Simulation summary

r²SCAN predicts that MgOs2O6 (P42/mnm) has a distance to the next valence band of its spin of 0.00 eV.